rMS-RPBEl predicts that Zr5Co in P4/mmm (+1.5% shear strain between [100] and [001]) has a density of states within about 0.2 eV of the Fermi energy of 1.124 states/eV per atom.
LDA gives InIr<sub>3</sub> in Pm-3m, no. 221 a density of states within about 0.2 eV of the Fermi energy of 1.039 states/eV per atom, a polycrystalline shear modulus in the Voigt-Reuss-Hill approximation of 102.2 GPa, a VRH Young's modulus of 274.7 GPa, an elastic stiffness coefficient c<sub>11</sub> of 369.6 GPa, an elastic stiffness coefficient c<sub>12</sub> of 254.9 GPa and an elastic stiffness coefficient c<sub>44</sub> of 150.5 GPa.
HSE gives CNbRuV in P-6m2, no. 187 a density of states within about 0.2 eV of the Fermi energy of 0.497 states/eV per atom.
MS0 predicts that InMgSc<sub>2</sub> in Cmcm, no. 63 has a density of states within about 0.2 eV of the Fermi energy of 0.699 states/eV per atom.
GGA-PBEsol predicts that rock-salt AlAs has a density of states within about 0.2 eV of the Fermi energy of 0.404 states/eV per atom, a mean Fermi velocity ⟨v<sub>F</sub>⟩ of 7.612 10⁵ m/s and an energy difference ΔE with respect to the zincblende phase of 206.2 meV atom⁻¹.
mBEEF gives BaIn2 in Imma a density of states within about 0.2 eV of the Fermi energy of 0.204 states/eV per atom.
HSE gives Au<sub>3</sub>Ba<sub>2</sub>Ga in Pmm2, no. 25 a density of states within about 0.2 eV of the Fermi energy of 0.474 states/eV per atom.
MS-PBEl predicts that N<sub>2</sub>TeZr<sub>2</sub> in P6<sub>3</sub>/mmc, no. 194 (+1% equibiaxial strain in (0001)) has a density of states within about 0.2 eV of the Fermi energy of 0.092 states/eV per atom, a total energy per atom referenced to zero strain of 2.479 meV atom⁻¹ and an average in-plane normal stress (+ tensile, − compressive) of 2.622 GPa.
mBEEF gives NbGa in Cmcm a density of states within about 0.2 eV of the Fermi energy of 0.247 states/eV per atom and a mean Fermi velocity ⟨v<sub>F</sub>⟩ of 4.488 10⁵ m/s.
r²SCAN+rVV10 predicts that NbReSSe3 in P3m1 (remark: doubtful: the cells may be in different spin or electronic states, so their differences needn't come from the stated change) has a density of states within about 0.2 eV of the Fermi energy of 0.530 states/eV per atom.
r²SCAN-L gives AlCHf<sub>2</sub> in R3m, no. 160 (with the lattice vectors of Hf<sub>2</sub>GaC) a density of states within about 0.2 eV of the Fermi energy of 0.269 states/eV per atom and a mean Fermi velocity ⟨v<sub>F</sub>⟩ of 5.680 10⁵ m/s.
GGA-PBEsol gives Mn<sub>4</sub>ScTi in F-43m, no. 216 a density of states within about 0.2 eV of the Fermi energy of 1.259 states/eV per atom, a spin polarisation in the vicinity of the Fermi level of 32.25 % and a maximum spin magnetic moment on a single atom of 0.428 Bohr magnetons.
LDA gives ZrAgGa2 in P4/mmm (-1.5% biaxial strain in the (001) plane) a density of states within about 0.2 eV of the Fermi energy of 0.349 states/eV per atom, a mean Fermi velocity ⟨v<sub>F</sub>⟩ of 6.336 10⁵ m/s, a total energy per atom referenced to zero strain of 5.255 meV atom⁻¹ and an average in-plane normal stress (+ tensile, − compressive) of -3.261 GPa.
SCAN predicts that HfW2NbSi4 in Pmm2 has a density of states within about 0.2 eV of the Fermi energy of 0.478 states/eV per atom.
r²SCAN predicts that Pb<sub>3</sub>Si<sub>3</sub>Sn<sub>2</sub> in Cmm2, no. 35 (+0.5% equibiaxial strain in (001)) has a density of states within about 0.2 eV of the Fermi energy of 0.112 states/eV per atom, a total energy per atom referenced to zero strain of 0.338 meV atom⁻¹ and an average in-plane normal stress (+ tensile, − compressive) of 0.348 GPa.
optB88-vdW gives MgRh<sub>4</sub>Sr in F-43m, no. 216 a density of states within about 0.2 eV of the Fermi energy of 1.101 states/eV per atom.